DFT results

Crystal & Symmetry & Case & experiment & Method & Remark & Result \\
\hline
ZrAgCu$_{4}$ & F$\bar{4}$3m & - & - & MACE-MPA-0 (machine-learned potential) & without LO-TO splitting & ω$_{max}$(Γ) 285 1/cm \\
Ba$_{3}$Ti$_{2}$S$_{7}$ & I4/mmm & - & - & r2SCAN & doubtful: the gap is so narrow that the bands may be crossed or inverted & theoretical bandgap energy 0.11 eV \\
La$_{2}$Co$_{2}$Al & Immm & - & - & HSE06 & - & theoretical bandgap energy 0.00 eV \\
V$_{3}$Cr & Fm$\bar{3}$m & - & - & r2SCAN & - & electronic DOS in a window of about ±0.2 eV centered on the Fermi energy 1.403 states/eV per atom; ⟨v$_{F}$⟩ 3.993 10⁵ m/s \\
Rb$_{2}$InLaS$_{4}$ & P2/m & - & - & SevenNet-l3i5 (machine-learned potential) & without LO-TO splitting & ω$_{max}$(Γ) 259 1/cm \\
TaRbOI₄ & C2 & - & - & HSE06+D3(BJ) & doubtful & m$_{e}$* 1.34 m₀ \\
Ga6AlAsSb6 & Imm2 & - & - & r2SCAN+SOC & - & directional harmonic mean hole mass ⟨1/m$_{h}$*⟩⁻¹ 0.062 m₀ \\
Pb$_{3}$SnS$_{4}$ & C2/m & (001) biaxial strain, ε$_{∥}$ = +1.5%, ε$_{⊥}$ = 0 & - & r2SCAN & without LO-TO splitting & ω$_{max}$(Γ) 227 1/cm \\
Hg$_{4}$Zn$_{2}$S$_{3}$Se$_{3}$ & P3m1 & - & - & HSE06 & - & theoretical bandgap energy 0.44 eV \\
SC16 GaAs & Pa-3 & - & GaAs (cubic, F-43m): density = 5307 kg/m³ (single crystal) & r2SCAN & - & theoretical density 5.697 g cm⁻³; avg. NN distance r$_{NN}$ 2.414 Å; unit cell dimension a 6.961 Å; shortest Ga–X distance (X any atom) 2.414 Å \\
Zr$_{6}$InSi & Pm$\bar{3}$ & - & - & SevenNet-l3i5 (machine-learned potential) & - & lowest zone-center optical phonon frequency (negative if imaginary) 90.72 1/cm \\
SrCaW$_{2}$O$_{8}$ & I$\bar{4}$ & - & - & PBEsol & doubtful & m$_{e}$* 3.32 m₀ \\